* amorphous Ta84W16 oxide: r2SCAN+rVV10 (remark: a learned potential made the glass; this method failed its lab check; its conductivities tend to be low) Allen-Feldman thermal conductivity at 600 K 0.705 W/(m·K)
* amorphous In71Si29 oxide: r2SCAN+rVV10 (remark: a learned potential made the glass; this method failed its lab check; its conductivities tend to be low) Allen-Feldman thermal conductivity at 100 K 0.388 W/(m·K), Allen-Feldman thermal conductivity at 150 K 0.495 W/(m·K), Allen-Feldman thermal conductivity at 200 K 0.566 W/(m·K), Allen-Feldman thermal conductivity at 250 K 0.615 W/(m·K), Allen-Feldman thermal conductivity at 400 K 0.692 W/(m·K), Allen-Feldman thermal conductivity at 500 K 0.716 W/(m·K)
* glassy Sb26Se74 (at.%): r2SCAN+rVV10 (remark: a learned potential made the glass; this method failed its lab check; its conductivities tend to be low) Allen-Feldman thermal conductivity at 600 K 0.155 W/(m·K)
* amorphous Ti75La25 oxide: r2SCAN+rVV10 (remark: a learned potential made the glass; this method failed its lab check; its conductivities tend to be low) Allen-Feldman thermal conductivity at 600 K 1.13 W/(m·K)
* glassy TiO2–Ta2O5 (83.7 mol% TiO2, 16.3 mol% Ta2O5): r2SCAN+rVV10 (remark: a learned potential made the glass; this method failed its lab check; its conductivities tend to be low) Allen-Feldman thermal conductivity at 100 K 0.429 W/(m·K), Allen-Feldman thermal conductivity at 150 K 0.628 W/(m·K), Allen-Feldman thermal conductivity at 200 K 0.776 W/(m·K), Allen-Feldman thermal conductivity at 250 K 0.884 W/(m·K), Allen-Feldman thermal conductivity at 400 K 1.06 W/(m·K), Allen-Feldman thermal conductivity at 500 K 1.12 W/(m·K)
* glassy SiO2–Y2O3–Al2O3 (72.6 mol% SiO2, 17.2 mol% Y2O3, 10.2 mol% Al2O3): r2SCAN+rVV10 (remark: a learned potential made the glass; this method failed its lab check; its conductivities tend to be low) Allen-Feldman thermal conductivity at 600 K 0.964 W/(m·K)
* glassy H25N35Si40 (density 2.355 g/cm³): r2SCAN+rVV10 (remark: a learned potential made the glass; this method failed its lab check; its conductivities tend to be low) Allen-Feldman thermal conductivity at 600 K 1.06 W/(m·K)
* glassy TiO2–Nb2O5–Al2O3–La2O3 (73.4 mol% TiO2, 12 mol% Nb2O5, 8.9 mol% Al2O3, 5.7 mol% La2O3): r2SCAN+rVV10 (remark: a learned potential made the glass; this method failed its lab check; its conductivities tend to be low) Allen-Feldman thermal conductivity at 100 K 0.467 W/(m·K), Allen-Feldman thermal conductivity at 150 K 0.688 W/(m·K), Allen-Feldman thermal conductivity at 200 K 0.852 W/(m·K), Allen-Feldman thermal conductivity at 250 K 0.971 W/(m·K), Allen-Feldman thermal conductivity at 400 K 1.17 W/(m·K), Allen-Feldman thermal conductivity at 500 K 1.23 W/(m·K)
* amorphous Ta54Y29Zr17 oxide: r2SCAN+rVV10 (remark: a learned potential made the glass; this method failed its lab check; its conductivities tend to be low) Allen-Feldman thermal conductivity at 100 K 0.414 W/(m·K), Allen-Feldman thermal conductivity at 150 K 0.566 W/(m·K), Allen-Feldman thermal conductivity at 200 K 0.675 W/(m·K), Allen-Feldman thermal conductivity at 250 K 0.754 W/(m·K), Allen-Feldman thermal conductivity at 400 K 0.882 W/(m·K), Allen-Feldman thermal conductivity at 500 K 0.922 W/(m·K)
* amorphous As30Si24Te26Se20: r2SCAN+rVV10 (remark: a learned potential made the glass; this method failed its lab check; its conductivities tend to be low) Allen-Feldman thermal conductivity at 600 K 0.132 W/(m·K)
* glassy Al2O3–BaO (42.9 mol% Al2O3, 57.1 mol% BaO): r2SCAN+rVV10 (remark: a learned potential made the glass; this method failed its lab check; its conductivities tend to be low) Allen-Feldman thermal conductivity at 100 K 0.348 W/(m·K), Allen-Feldman thermal conductivity at 150 K 0.467 W/(m·K), Allen-Feldman thermal conductivity at 200 K 0.548 W/(m·K), Allen-Feldman thermal conductivity at 250 K 0.606 W/(m·K), Allen-Feldman thermal conductivity at 400 K 0.700 W/(m·K), Allen-Feldman thermal conductivity at 500 K 0.730 W/(m·K)
* glassy Y2O3–HfO2–ZrO2 (24.2 mol% Y2O3, 38.5 mol% HfO2, 37.3 mol% ZrO2): r2SCAN+rVV10 (remark: a learned potential made the glass; this method failed its lab check; its conductivities tend to be low) Allen-Feldman thermal conductivity at 600 K 1.06 W/(m·K)